Q: What does MACE-MPA-0 (machine-learned potential) give for tetragonal KLaSn2O6 (P4/mmm)?
A: The Hill shear modulus is 82.01 GPa, the Hill Young's modulus EH is 207.6 GPa, the polycrystalline Poisson's ratio ν (Hill average) is 0.266, the polycrystalline longitudinal elastic wave velocity vl is 6.465 km/s, the transverse acoustic velocity vT in polycrystalline form is 3.652 km/s and the Debye characteristic temperature from elastic data is 504.1 K.

Q: What does MACE-MPA-0 (machine-learned potential) give for FeRhNi2 (P3m1)?
A: The Hill shear modulus is 74.45 GPa, the Hill Young's modulus EH is 196.7 GPa, the C11 is 298.9 GPa, the C12 is 150.1 GPa, the C13 is 109.8 GPa and the C33 is 310.5 GPa.

Q: What does r2SCAN give for tetragonal RbMgBi (P4/nmm)?
A: The Hill shear modulus is 12.66 GPa, the Hill Young's modulus EH is 31.40 GPa, the C11 is 48.54 GPa, the C12 is 6.97 GPa and the C13 is 11.32 GPa.

Q: What does MACE-MPA-0 (machine-learned potential) give for cubic Ba2ZrHfO6 (Fm-3m) (on the lattice of Ba2ZrTiO6)?
A: The Hill shear modulus is 107.6 GPa, the Hill Young's modulus EH is 274.2 GPa, the C11 is 385.5 GPa, the C12 is 110.7 GPa, the C44 is 91.33 GPa and the polycrystalline Poisson's ratio ν (Hill average) is 0.274.